Relaxed structures from a DFT study of Pd at the coincidence interface of Mo(110) with Ti-terminated TiN(111)

They can include metastable forms and reference structures, such as a clean host or a free molecule. Learned potentials proposed many of the starting structures, and made any amorphous part.

A periodic cell (Mo83N39PdTi52), relaxed in r2SCAN with the first 40 atoms held:
175
Lattice="7.2762 2.5725 0 -1.819 12.8626 0 1.4082 1.3979 23.1221" pbc="T T T"
N 3.259 3.461 18.85
N 6.189 3.461 18.849
N 0.016 13.747 18.849
N 1.681 6.017 18.855
N 4.643 6.024 18.851
N 7.595 6.029 18.851
N 3.031 8.578 18.867
N 5.992 8.583 18.862
N 7.358 11.148 18.868
N 1.496 11.155 18.86
N 4.421 11.15 18.865
N 2.935 13.741 18.851
N 5.852 13.734 18.855
Ti 1.846 2.611 20.042
Ti 4.768 2.605 20.049
Ti 3.209 5.189 20.025
Ti 6.176 5.189 20.032
Ti 1.546 7.737 20.031
Ti 4.521 7.745 20.024
Ti 7.502 7.755 20.022
Ti 2.92 10.304 20.05
Ti 5.861 10.306 20.041
Ti -0.001 10.304 20.053
Ti 1.472 12.885 20.053
Ti 4.369 12.88 20.054
Ti 5.852 15.462 20.052
Mo 3.229 3.897 22.427
Mo 5.931 3.897 22.409
Mo 2.426 6.517 22.389
Mo 5.132 6.501 22.402
Mo 7.82 6.482 22.423
Mo 1.534 9.121 22.399
Mo 4.26 9.118 22.399
Mo 6.982 9.105 22.392
Mo 0.562 11.66 22.371
Mo 3.323 11.675 22.378
Mo 6.073 11.687 22.39
Mo -0.437 14.193 22.389
Mo 2.311 14.204 22.375
Mo 5.072 14.217 22.37
Mo 0.958 1.242 1.497
Mo 0.056 3.822 1.525
Mo 2.777 3.82 1.52
Mo 5.503 3.818 1.507
Mo 1.897 6.391 1.511
Mo 4.617 6.394 1.524
Mo 0.983 8.971 1.475
Mo 3.717 8.968 1.482
Mo 6.448 8.967 1.498
Mo 0.054 11.54 1.468
Mo 2.788 11.543 1.468
Mo 5.523 11.546 1.469
Mo 1.869 14.105 1.484
Mo 4.598 14.109 1.477
Mo 1.881 2.531 3.724
Mo 4.607 2.533 3.721
Mo 0.974 5.107 3.732
Mo 3.703 5.105 3.734
Mo 6.431 5.104 3.731
Mo 0.066 7.68 3.71
Mo 2.792 7.68 3.719
Mo 5.519 7.678 3.727
Mo -0.841 10.249 3.701
Mo 1.888 10.249 3.703
Mo 4.616 10.25 3.707
Mo 0.968 12.823 3.708
Mo 3.701 12.822 3.701
Mo 5.516 15.394 3.71
Mo 0.986 8.955 5.95
Mo 3.704 8.957 5.949
Mo 6.436 8.964 5.945
Mo 0.069 11.538 5.938
Mo 2.794 11.538 5.935
Mo 5.521 11.535 5.937
Mo 4.622 14.111 5.943
Mo 0.978 1.254 5.966
Mo 0.065 3.821 5.971
Mo 2.793 3.819 5.963
Mo 5.531 3.819 5.962
Mo 1.88 6.394 5.957
Mo 4.609 6.39 5.961
Mo 1.893 14.112 5.952
Mo 1.891 10.248 8.14
Mo 4.607 10.248 8.141
Mo -0.823 10.253 8.145
Mo 1.901 2.528 8.2
Mo 4.634 2.537 8.187
Mo 0.967 5.102 8.2
Mo 3.687 5.077 8.16
Mo 6.415 5.112 8.213
Mo 2.801 7.648 8.217
Mo 0.044 7.673 8.156
Mo 5.511 7.686 8.182
Mo 0.997 12.832 8.168
Mo 3.722 12.83 8.158
Mo 5.547 15.398 8.176
Mo 1.059 1.282 10.408
Mo 5.596 3.786 10.396
Mo 2.845 3.866 10.418
Mo 7.355 6.347 10.385
Mo 1.75 6.356 10.391
Mo 0.907 8.943 10.398
Mo 6.305 8.871 10.392
Mo 3.587 8.99 10.403
Mo 5.502 11.547 10.366
Mo 0.143 11.575 10.361
Mo 2.822 11.579 10.359
Mo 1.973 14.149 10.397
Mo 4.715 14.14 10.382
Pd 4.57 6.336 10.515
Ti 1.815 2.602 12.722
Ti 4.715 2.602 12.717
Ti 0.341 5.182 12.731
Ti 6.19 5.175 12.709
Ti 4.648 7.763 12.743
Ti 1.424 12.878 12.733
Ti 4.355 12.868 12.744
Ti 5.789 15.452 12.726
Ti 3.25 5.186 12.761
Ti 1.686 7.755 12.768
Ti 0.033 10.297 12.753
Ti 3.011 10.299 12.756
Ti 6.001 10.305 12.75
N 3.258 1.743 13.926
N 1.773 4.328 13.915
N 4.697 4.325 13.918
N 7.617 4.321 13.921
N 0.219 6.901 13.916
N 3.171 6.913 13.904
N 6.115 6.91 13.897
N 1.569 9.466 13.932
N 4.533 9.468 13.919
N 0.008 12.024 13.93
N 2.942 12.025 13.932
N 5.886 12.025 13.927
N 4.359 14.598 13.929
Ti 3.223 3.464 15.128
Ti 6.146 3.465 15.12
Ti 1.703 6.048 15.133
Ti 4.638 6.049 15.121
Ti 7.57 6.046 15.122
Ti 0.131 8.607 15.141
Ti 3.085 8.605 15.138
Ti 6.032 8.616 15.132
Ti 1.512 11.171 15.131
Ti 4.458 11.174 15.135
Ti -0.021 13.745 15.123
Ti 2.91 13.744 15.123
Ti 5.845 13.743 15.127
N 1.791 2.6 16.382
N 4.721 2.599 16.387
N 3.198 5.172 16.382
N 6.134 5.173 16.377
N 1.625 7.743 16.395
N 4.579 7.741 16.387
N 7.527 7.742 16.385
N 0.064 10.313 16.398
N 3.006 10.314 16.398
N 5.952 10.313 16.395
N 1.476 12.887 16.393
N 4.406 12.884 16.396
N 5.826 15.46 16.388
Ti 1.746 4.311 17.647
Ti 4.692 4.314 17.65
Ti 3.121 6.874 17.644
Ti 6.072 6.878 17.643
Ti 1.562 9.439 17.649
Ti 4.501 9.438 17.645
Ti 7.447 9.44 17.642
Ti 7.631 4.315 17.651
Ti 0.047 12.022 17.653
Ti 2.973 12.018 17.652
Ti 5.903 12.012 17.651
Ti 1.469 14.604 17.654
Ti 4.397 14.599 17.653

A periodic cell (Mo83N39PdTi52), relaxed in r2SCAN with the first 40 atoms held:
175
Lattice="7.2762 2.5725 0 -1.819 12.8626 0 1.4082 1.3979 23.1221" pbc="T T T"
N 3.259 3.461 18.85
N 6.189 3.461 18.849
N 0.016 13.747 18.849
N 1.681 6.017 18.855
N 4.643 6.024 18.851
N 7.595 6.029 18.851
N 3.031 8.578 18.867
N 5.992 8.583 18.862
N 7.358 11.148 18.868
N 1.496 11.155 18.86
N 4.421 11.15 18.865
N 2.935 13.741 18.851
N 5.852 13.734 18.855
Ti 1.846 2.611 20.042
Ti 4.768 2.605 20.049
Ti 3.209 5.189 20.025
Ti 6.176 5.189 20.032
Ti 1.546 7.737 20.031
Ti 4.521 7.745 20.024
Ti 7.502 7.755 20.022
Ti 2.92 10.304 20.05
Ti 5.861 10.306 20.041
Ti -0.001 10.304 20.053
Ti 1.472 12.885 20.053
Ti 4.369 12.88 20.054
Ti 5.852 15.462 20.052
Mo 3.229 3.897 22.427
Mo 5.931 3.897 22.409
Mo 2.426 6.517 22.389
Mo 5.132 6.501 22.402
Mo 7.82 6.482 22.423
Mo 1.534 9.121 22.399
Mo 4.26 9.118 22.399
Mo 6.982 9.105 22.392
Mo 0.562 11.66 22.371
Mo 3.323 11.675 22.378
Mo 6.073 11.687 22.39
Mo -0.437 14.193 22.389
Mo 2.311 14.204 22.375
Mo 5.072 14.217 22.37
Mo 0.94 1.241 1.495
Mo 0.041 3.82 1.525
Mo 2.76 3.818 1.518
Mo 5.486 3.817 1.504
Mo 1.881 6.392 1.511
Mo 4.601 6.391 1.524
Mo 0.968 8.972 1.474
Mo 3.701 8.967 1.481
Mo 6.43 8.965 1.496
Mo 0.037 11.541 1.47
Mo 2.773 11.543 1.465
Mo 5.508 11.543 1.467
Mo 1.851 14.101 1.485
Mo 4.582 14.108 1.473
Mo 1.85 2.529 3.724
Mo 4.583 2.538 3.708
Mo 0.942 5.105 3.728
Mo 3.673 5.102 3.732
Mo 6.412 5.097 3.739
Mo 0.036 7.68 3.712
Mo 2.761 7.678 3.716
Mo 5.489 7.679 3.72
Mo -0.878 10.244 3.689
Mo 1.86 10.25 3.698
Mo 4.575 10.256 3.714
Mo 0.941 12.823 3.701
Mo 3.676 12.823 3.698
Mo 5.484 15.395 3.715
Mo 0.931 8.964 5.935
Mo 3.663 8.962 5.939
Mo 6.388 8.962 5.947
Mo 0.009 11.521 5.902
Mo 5.479 11.536 5.933
Mo 1.869 14.126 5.906
Mo 4.572 14.109 5.939
Mo 0.962 1.23 5.992
Mo 0.015 3.819 5.959
Mo 2.749 3.815 5.962
Mo 5.48 3.818 5.963
Mo 1.839 6.389 5.956
Mo 4.567 6.389 5.959
Mo 2.726 11.553 5.961
Mo 1.844 10.219 8.136
Mo -0.854 10.289 8.142
Mo 4.552 10.259 8.138
Mo 3.699 12.814 8.149
Mo 4.52 2.491 8.187
Mo 1.808 2.583 8.194
Mo 0.9 5.105 8.189
Mo 3.647 5.095 8.195
Mo 6.367 5.082 8.197
Mo -0.011 7.681 8.159
Mo 2.721 7.667 8.169
Mo 5.449 7.674 8.183
Pd 0.912 12.863 8.166
Mo 5.426 15.395 8.185
Mo 2.705 11.573 10.312
Mo 0.999 1.242 10.369
Mo 2.723 3.804 10.411
Mo 5.488 3.825 10.417
Mo 1.749 6.348 10.385
Mo 4.489 6.355 10.395
Mo 7.24 6.365 10.407
Mo 3.566 8.93 10.386
Mo 6.295 8.926 10.386
Mo 0.838 8.954 10.398
Mo -0.027 11.513 10.392
Mo 5.407 11.525 10.389
Mo 1.921 14.148 10.426
Mo 4.615 14.146 10.374
Ti 1.81 2.59 12.723
Ti 4.712 2.598 12.74
Ti 0.358 5.174 12.732
Ti 3.281 5.174 12.729
Ti 6.19 5.171 12.727
Ti 4.695 7.746 12.741
Ti 3.061 10.301 12.739
Ti 1.445 12.878 12.737
Ti 4.388 12.865 12.741
Ti 5.797 15.445 12.723
Ti 1.737 7.742 12.75
Ti 0.09 10.286 12.783
Ti 6.04 10.308 12.763
N 3.266 1.734 13.933
N 1.784 4.321 13.919
N 4.704 4.321 13.928
N 7.623 4.311 13.925
N 0.25 6.899 13.915
N 3.198 6.902 13.913
N 6.133 6.901 13.915
N 1.611 9.461 13.927
N 4.563 9.469 13.915
N 0.026 12.02 13.93
N 2.966 12.024 13.922
N 5.916 12.028 13.932
N 4.375 14.592 13.929
Ti 3.231 3.46 15.13
Ti 6.16 3.455 15.126
Ti 1.713 6.042 15.133
Ti 4.649 6.04 15.132
Ti 7.58 6.035 15.128
Ti 0.157 8.604 15.143
Ti 3.103 8.614 15.134
Ti 6.05 8.613 15.136
Ti 1.535 11.172 15.135
Ti 4.481 11.174 15.134
Ti -0.008 13.74 15.125
Ti 2.926 13.739 15.125
Ti 5.865 13.741 15.132
N 1.798 2.596 16.385
N 4.726 2.596 16.389
N 3.205 5.168 16.383
N 6.143 5.169 16.384
N 1.642 7.739 16.391
N 4.591 7.74 16.386
N 7.538 7.74 16.383
N 0.078 10.312 16.399
N 3.021 10.312 16.396
N 5.966 10.312 16.394
N 1.485 12.884 16.394
N 4.416 12.883 16.396
N 5.833 15.457 16.392
Ti 1.751 4.311 17.648
Ti 3.126 6.874 17.642
Ti 6.079 6.878 17.644
Ti 1.567 9.437 17.648
Ti 4.507 9.437 17.645
Ti 7.452 9.44 17.644
Ti 2.979 12.016 17.65
Ti 5.908 12.012 17.65
Ti 4.696 4.313 17.652
Ti 7.635 4.313 17.654
Ti 0.051 12.02 17.654
Ti 1.473 14.601 17.655
Ti 4.401 14.597 17.654

A periodic cell (Mo83N39PdTi52), relaxed in r2SCAN with the first 40 atoms held:
175
Lattice="7.2762 2.5725 0 -1.819 12.8626 0 1.4082 1.3979 23.1221" pbc="T T T"
N 3.259 3.461 18.85
N 6.189 3.461 18.849
N 0.016 13.747 18.849
N 1.681 6.017 18.855
N 4.643 6.024 18.851
N 7.595 6.029 18.851
N 3.031 8.578 18.867
N 5.992 8.583 18.862
N 7.358 11.148 18.868
N 1.496 11.155 18.86
N 4.421 11.15 18.865
N 2.935 13.741 18.851
N 5.852 13.734 18.855
Ti 1.846 2.611 20.042
Ti 4.768 2.605 20.049
Ti 3.209 5.189 20.025
Ti 6.176 5.189 20.032
Ti 1.546 7.737 20.031
Ti 4.521 7.745 20.024
Ti 7.502 7.755 20.022
Ti 2.92 10.304 20.05
Ti 5.861 10.306 20.041
Ti -0.001 10.304 20.053
Ti 1.472 12.885 20.053
Ti 4.369 12.88 20.054
Ti 5.852 15.462 20.052
Mo 3.229 3.897 22.427
Mo 5.931 3.897 22.409
Mo 2.426 6.517 22.389
Mo 5.132 6.501 22.402
Mo 7.82 6.482 22.423
Mo 1.534 9.121 22.399
Mo 4.26 9.118 22.399
Mo 6.982 9.105 22.392
Mo 0.562 11.66 22.371
Mo 3.323 11.675 22.378
Mo 6.073 11.687 22.39
Mo -0.437 14.193 22.389
Mo 2.311 14.204 22.375
Mo 5.072 14.217 22.37
Mo 0.954 1.245 1.498
Mo 0.056 3.826 1.524
Mo 2.777 3.823 1.519
Mo 5.501 3.821 1.506
Mo 1.896 6.399 1.51
Mo 4.615 6.399 1.524
Mo 0.98 8.977 1.476
Mo 3.714 8.976 1.482
Mo 6.445 8.973 1.496
Mo 0.053 11.544 1.469
Mo 2.785 11.549 1.469
Mo 5.52 11.553 1.47
Mo 1.867 14.108 1.485
Mo 4.596 14.113 1.476
Mo 1.879 2.54 3.723
Mo 4.606 2.539 3.722
Mo 0.966 5.117 3.728
Mo 3.7 5.114 3.728
Mo 6.43 5.112 3.731
Mo 0.061 7.689 3.709
Mo 2.785 7.691 3.718
Mo 5.513 7.692 3.722
Mo -0.849 10.259 3.703
Mo 1.883 10.262 3.706
Mo 4.61 10.261 3.708
Mo 0.966 12.831 3.709
Mo 3.698 12.831 3.707
Mo 5.514 15.404 3.714
Mo 0.966 8.978 5.934
Mo 2.79 11.553 5.943
Mo 5.519 11.551 5.939
Mo 4.615 14.124 5.945
Mo 0.979 1.253 5.969
Mo 0.057 3.831 5.955
Mo 2.786 3.832 5.961
Mo 5.518 3.83 5.963
Mo 1.881 6.406 5.951
Mo 4.605 6.407 5.956
Mo 3.7 8.984 5.951
Mo 6.418 8.984 5.96
Mo 0.066 11.549 5.952
Mo 1.881 14.122 5.955
Mo 0.056 7.692 8.147
Mo 3.735 12.87 8.132
Mo 1.878 2.548 8.187
Mo 4.617 2.55 8.191
Mo 0.955 5.114 8.183
Mo 3.691 5.113 8.189
Mo 6.424 5.114 8.192
Mo 2.773 7.693 8.165
Mo 5.505 7.69 8.172
Mo -0.835 10.266 8.166
Mo 1.886 10.259 8.155
Mo 4.58 10.293 8.19
Mo 1.014 12.832 8.197
Mo 5.532 15.418 8.188
Mo 1.01 1.26 10.406
Mo 2.76 3.827 10.407
Mo 5.535 3.831 10.41
Mo 1.814 6.363 10.38
Mo 4.557 6.364 10.391
Mo 7.289 6.379 10.398
Mo 3.681 8.894 10.39
Mo 0.981 9.02 10.39
Mo 6.383 8.963 10.389
Mo 0.081 11.597 10.358
Mo 5.61 11.572 10.37
Mo 4.654 14.118 10.392
Mo 1.927 14.201 10.376
Pd 2.835 11.616 10.46
Ti 1.805 2.596 12.725
Ti 4.7 2.588 12.719
Ti 0.348 5.176 12.732
Ti 3.275 5.176 12.73
Ti 6.184 5.172 12.727
Ti 4.675 7.747 12.748
Ti 3.022 10.28 12.74
Ti 1.411 12.874 12.698
Ti 5.785 15.453 12.734
Ti 1.709 7.741 12.754
Ti 0.031 10.29 12.764
Ti 6.003 10.305 12.763
Ti 4.38 12.866 12.765
N 3.257 1.729 13.919
N 1.777 4.324 13.917
N 4.698 4.318 13.922
N 7.614 4.311 13.927
N 0.227 6.898 13.918
N 3.18 6.903 13.911
N 6.124 6.902 13.915
N 1.581 9.464 13.921
N 4.534 9.466 13.92
N 0.012 12.021 13.928
N 2.945 12.019 13.899
N 5.896 12.024 13.944
N 4.36 14.59 13.93
Ti 3.226 3.459 15.125
Ti 6.147 3.451 15.124
Ti 1.704 6.042 15.133
Ti 4.639 6.041 15.13
Ti 7.573 6.036 15.128
Ti 0.14 8.606 15.138
Ti 3.088 8.608 15.137
Ti 6.037 8.614 15.134
Ti 1.522 11.171 15.119
Ti 4.461 11.169 15.132
Ti -0.016 13.74 15.12
Ti 2.91 13.734 15.117
Ti 5.852 13.739 15.134
N 1.793 2.596 16.383
N 4.72 2.595 16.386
N 3.199 5.166 16.382
N 6.137 5.168 16.381
N 1.631 7.739 16.392
N 4.583 7.74 16.386
N 7.53 7.74 16.383
N 0.07 10.311 16.397
N 3.007 10.311 16.395
N 5.956 10.311 16.395
N 1.478 12.882 16.391
N 4.406 12.882 16.394
N 5.828 15.457 16.39
Ti 1.749 4.31 17.647
Ti 3.123 6.873 17.642
Ti 6.075 6.878 17.645
Ti 1.563 9.437 17.649
Ti 4.502 9.437 17.646
Ti 7.449 9.44 17.644
Ti 4.693 4.313 17.651
Ti 7.632 4.314 17.654
Ti 0.049 12.02 17.651
Ti 2.974 12.016 17.65
Ti 5.903 12.011 17.651
Ti 1.47 14.601 17.651
Ti 4.397 14.597 17.654

A periodic cell (Mo83N39PdTi52), relaxed in r2SCAN with the first 40 atoms held:
175
Lattice="7.2762 2.5725 0 -1.819 12.8626 0 1.4082 1.3979 23.1221" pbc="T T T"
N 3.259 3.461 18.85
N 6.189 3.461 18.849
N 0.016 13.747 18.849
N 1.681 6.017 18.855
N 4.643 6.024 18.851
N 7.595 6.029 18.851
N 3.031 8.578 18.867
N 5.992 8.583 18.862
N 7.358 11.148 18.868
N 1.496 11.155 18.86
N 4.421 11.15 18.865
N 2.935 13.741 18.851
N 5.852 13.734 18.855
Ti 1.846 2.611 20.042
Ti 4.768 2.605 20.049
Ti 3.209 5.189 20.025
Ti 6.176 5.189 20.032
Ti 1.546 7.737 20.031
Ti 4.521 7.745 20.024
Ti 7.502 7.755 20.022
Ti 2.92 10.304 20.05
Ti 5.861 10.306 20.041
Ti -0.001 10.304 20.053
Ti 1.472 12.885 20.053
Ti 4.369 12.88 20.054
Ti 5.852 15.462 20.052
Mo 3.229 3.897 22.427
Mo 5.931 3.897 22.409
Mo 2.426 6.517 22.389
Mo 5.132 6.501 22.402
Mo 7.82 6.482 22.423
Mo 1.534 9.121 22.399
Mo 4.26 9.118 22.399
Mo 6.982 9.105 22.392
Mo 0.562 11.66 22.371
Mo 3.323 11.675 22.378
Mo 6.073 11.687 22.39
Mo -0.437 14.193 22.389
Mo 2.311 14.204 22.375
Mo 5.072 14.217 22.37
Mo 0.949 1.244 1.496
Mo 0.05 3.824 1.527
Mo 2.769 3.823 1.517
Mo 5.494 3.819 1.508
Mo 1.888 6.398 1.512
Mo 4.607 6.398 1.522
Mo 0.974 8.977 1.474
Mo 3.708 8.974 1.483
Mo 6.44 8.971 1.494
Mo 0.046 11.544 1.47
Mo 5.514 11.55 1.472
Mo 2.779 11.55 1.468
Mo 1.86 14.108 1.486
Mo 4.591 14.111 1.474
Mo 1.869 2.538 3.727
Mo 4.596 2.54 3.719
Mo 0.958 5.115 3.726
Mo 3.69 5.113 3.731
Mo 6.418 5.112 3.726
Mo 0.048 7.69 3.713
Mo 2.774 7.691 3.717
Mo 5.501 7.69 3.724
Mo -0.859 10.261 3.705
Mo 1.871 10.26 3.704
Mo 4.6 10.26 3.704
Mo 0.955 12.831 3.711
Mo 3.684 12.831 3.705
Mo 5.501 15.403 3.714
Mo 0.954 8.984 5.946
Mo 6.412 8.979 5.947
Mo 2.775 11.549 5.939
Mo 0.047 11.552 5.945
Mo 5.496 11.55 5.932
Mo 0.952 1.259 5.959
Mo 0.039 3.831 5.958
Mo 2.77 3.83 5.963
Mo 5.507 3.824 5.972
Mo 1.861 6.406 5.952
Mo 4.588 6.404 5.952
Mo 3.672 8.984 5.956
Mo 1.869 14.123 5.95
Mo 4.598 14.12 5.956
Mo 4.589 10.265 8.143
Mo 0.987 12.872 8.133
Mo 1.861 2.545 8.194
Mo 4.597 2.553 8.194
Mo 0.937 5.113 8.184
Mo 3.668 5.113 8.189
Mo 6.399 5.118 8.188
Mo 0.029 7.694 8.154
Mo 2.754 7.693 8.162
Mo 5.477 7.69 8.174
Mo -0.862 10.257 8.156
Mo 1.837 10.296 8.194
Mo 3.692 12.841 8.174
Mo 5.536 15.402 8.205
Mo 0.966 1.325 10.388
Mo 2.749 3.817 10.407
Mo 5.499 3.82 10.408
Mo 1.8 6.359 10.386
Mo 4.52 6.371 10.389
Mo 7.257 6.387 10.399
Mo 0.943 8.912 10.391
Mo 6.343 8.941 10.382
Mo 3.635 8.972 10.397
Mo 2.873 11.583 10.364
Mo 5.531 11.609 10.376
Mo 1.887 14.106 10.405
Mo 4.611 14.171 10.368
Pd 0.09 11.62 10.461
Ti 1.801 2.589 12.717
Ti 4.702 2.591 12.728
Ti 0.353 5.174 12.734
Ti 3.276 5.173 12.728
Ti 6.181 5.17 12.723
Ti 4.686 7.743 12.741
Ti 0.07 10.273 12.744
Ti 4.362 12.867 12.748
Ti 5.781 15.447 12.699
Ti 1.72 7.741 12.757
Ti 3.044 10.292 12.772
Ti 6.021 10.305 12.756
Ti 1.456 12.867 12.761
N 3.262 1.728 13.927
N 1.779 4.321 13.917
N 4.699 4.314 13.923
N 7.618 4.305 13.917
N 0.234 6.899 13.914
N 3.189 6.9 13.914
N 6.128 6.899 13.914
N 1.586 9.458 13.929
N 4.552 9.465 13.924
N 0.016 12.015 13.899
N 2.961 12.019 13.944
N 5.911 12.03 13.924
N 4.366 14.592 13.926
Ti 3.223 3.452 15.123
Ti 6.156 3.453 15.12
Ti 1.706 6.04 15.133
Ti 4.645 6.037 15.13
Ti 7.577 6.032 15.126
Ti 0.146 8.602 15.138
Ti 3.098 8.608 15.14
Ti 6.043 8.614 15.135
Ti 1.522 11.165 15.13
Ti 4.474 11.176 15.136
Ti -0.016 13.735 15.117
Ti 2.923 13.738 15.132
Ti 5.863 13.742 15.116
N 1.794 2.595 16.384
N 4.723 2.595 16.387
N 3.201 5.166 16.381
N 6.139 5.167 16.381
N 1.636 7.738 16.392
N 4.586 7.737 16.386
N 7.534 7.737 16.383
N 0.071 10.311 16.396
N 3.015 10.31 16.398
N 5.962 10.311 16.395
N 1.48 12.883 16.392
N 4.414 12.884 16.396
N 5.83 15.455 16.389
Ti 1.75 4.31 17.648
Ti 3.124 6.872 17.644
Ti 6.077 6.877 17.643
Ti 1.565 9.436 17.648
Ti 4.506 9.436 17.647
Ti 7.451 9.439 17.644
Ti 5.906 12.012 17.65
Ti 4.694 4.312 17.651
Ti 7.634 4.313 17.65
Ti 0.049 12.02 17.652
Ti 2.975 12.014 17.652
Ti 1.47 14.601 17.655
Ti 4.401 14.597 17.652

A slab (Mo84N39PdTi52, net moment 7.7 μB), relaxed in r2SCAN with the first 40 atoms held:
176
Lattice="7.2762 2.5725 0 -1.819 12.8626 0 0 0 33.65" pbc="T T F"
N 1.835 0.884 12.577
N 0.319 3.456 12.578
N 3.259 3.461 12.578
N 6.189 3.461 12.577
N 1.681 6.017 12.583
N 4.643 6.024 12.578
N 0.082 8.575 12.595
N 3.031 8.578 12.595
N 5.992 8.583 12.59
N -1.424 11.161 12.583
N 1.496 11.155 12.588
N 4.421 11.15 12.592
N 2.935 13.741 12.579
Ti 1.846 2.611 13.77
Ti 4.768 2.605 13.777
Ti 0.226 5.182 13.75
Ti 3.209 5.189 13.752
Ti 6.176 5.189 13.76
Ti 1.546 7.737 13.759
Ti 4.521 7.745 13.751
Ti -0.001 10.304 13.781
Ti 2.92 10.304 13.777
Ti 5.861 10.306 13.769
Ti -1.424 12.889 13.78
Ti 1.472 12.885 13.781
Ti 4.369 12.88 13.781
Mo 1.382 1.33 16.116
Mo 5.931 3.897 16.137
Mo -0.294 6.532 16.12
Mo 2.426 6.517 16.117
Mo 5.132 6.501 16.129
Mo -1.203 9.114 16.118
Mo 1.534 9.121 16.127
Mo 4.26 9.118 16.127
Mo 0.562 11.66 16.099
Mo 3.323 11.675 16.106
Mo 2.311 14.204 16.103
Mo 5.072 14.217 16.098
Mo 0.544 3.909 16.151
Mo 3.229 3.897 16.155
Pd 1.592 11.197 4.586
Ti 1.793 2.603 6.503
Ti 4.73 2.602 6.502
Ti 0.254 5.174 6.497
Ti 3.192 5.18 6.5
Ti 6.131 5.177 6.496
Ti 1.648 7.75 6.494
Ti 4.586 7.749 6.501
Ti 0.111 10.326 6.488
Ti 3.038 10.323 6.494
Ti 5.981 10.326 6.509
Ti -1.426 12.895 6.496
Ti 1.508 12.891 6.492
Ti 4.444 12.893 6.497
N 0.34 1.745 7.635
N 3.277 1.757 7.642
N 1.743 4.319 7.634
N 4.68 4.319 7.634
N 0.196 6.887 7.634
N 3.135 6.889 7.636
N 6.078 6.89 7.634
N 1.59 9.457 7.634
N 4.542 9.453 7.642
N 0.054 12.033 7.635
N 2.992 12.031 7.638
N 5.919 12.027 7.641
N 4.396 14.605 7.636
Ti 1.825 0.888 8.858
Ti 0.29 3.458 8.851
Ti 3.228 3.459 8.852
Ti 6.165 3.458 8.851
Ti 1.683 6.031 8.851
Ti 4.626 6.031 8.851
Ti 0.134 8.596 8.858
Ti 3.079 8.597 8.857
Ti 6.017 8.6 8.853
Ti -1.404 11.167 8.856
Ti 1.533 11.169 8.856
Ti 4.476 11.165 8.859
Ti 2.939 13.75 8.858
N 1.788 2.602 10.114
N 4.723 2.602 10.116
N 0.243 5.167 10.114
N 3.186 5.171 10.114
N 6.128 5.171 10.112
N 1.625 7.738 10.117
N 4.573 7.738 10.116
N 0.078 10.31 10.123
N 3.016 10.308 10.124
N 5.958 10.308 10.121
N -1.44 12.888 10.116
N 1.49 12.888 10.121
N 4.42 12.884 10.119
Ti 0.354 1.741 11.384
Ti 3.289 1.742 11.387
Ti 1.744 4.31 11.38
Ti 4.69 4.313 11.383
Ti 0.169 6.869 11.376
Ti 3.117 6.874 11.374
Ti 6.071 6.878 11.377
Ti 1.562 9.441 11.379
Ti 4.5 9.439 11.379
Ti 0.051 12.023 11.382
Ti 2.976 12.019 11.38
Ti 5.905 12.016 11.38
Ti 4.4 14.6 11.382
Mo 2.362 2.641 18.341
Mo 5.093 2.641 18.331
Mo 0.579 7.797 18.343
Mo -0.346 10.374 18.319
Mo 2.39 10.373 18.323
Mo 5.124 10.371 18.331
Mo -1.272 12.935 18.322
Mo 1.461 12.94 18.317
Mo 4.195 12.944 18.316
Mo -0.367 2.645 18.351
Mo 1.465 5.224 18.371
Mo 4.184 5.221 18.363
Mo 3.304 7.796 18.357
Mo 6.023 7.797 18.369
Mo 1.462 1.359 20.56
Mo 0.561 3.932 20.572
Mo 3.287 3.93 20.569
Mo 6.012 3.93 20.565
Mo -0.352 6.513 20.569
Mo 2.378 6.511 20.572
Mo 5.108 6.507 20.573
Mo -1.256 9.084 20.556
Mo 1.471 9.085 20.561
Mo 4.197 9.086 20.565
Mo 0.561 11.653 20.552
Mo 3.291 11.654 20.553
Mo 2.373 14.223 20.556
Mo 5.105 14.224 20.553
Mo -0.35 2.649 22.801
Mo 2.379 2.648 22.799
Mo 5.108 2.648 22.796
Mo 1.469 5.223 22.801
Mo 4.198 5.223 22.802
Mo 0.559 7.796 22.798
Mo 3.288 7.796 22.799
Mo 6.017 7.796 22.8
Mo -0.351 10.367 22.791
Mo 2.378 10.368 22.793
Mo 5.106 10.368 22.796
Mo -1.259 12.938 22.794
Mo 1.469 12.938 22.792
Mo 4.197 12.939 22.791
Mo 1.47 1.361 25.035
Mo 0.561 3.934 25.041
Mo 3.29 3.934 25.039
Mo 6.018 3.933 25.037
Mo -0.352 6.51 25.04
Mo 2.378 6.509 25.041
Mo 5.107 6.508 25.041
Mo -1.261 9.083 25.035
Mo 1.467 9.084 25.036
Mo 4.195 9.083 25.038
Mo 0.559 11.654 25.032
Mo 3.287 11.655 25.033
Mo 2.379 14.225 25.034
Mo 5.107 14.226 25.033
Mo -0.346 2.65 27.162
Mo 2.382 2.649 27.163
Mo 5.11 2.649 27.162
Mo 1.471 5.223 27.163
Mo 4.2 5.223 27.163
Mo 0.556 7.796 27.162
Mo 3.286 7.796 27.162
Mo 6.016 7.796 27.162
Mo -0.353 10.368 27.161
Mo 2.375 10.368 27.161
Mo 5.103 10.369 27.162
Mo -1.257 12.939 27.161
Mo 1.469 12.939 27.161
Mo 4.196 12.939 27.16
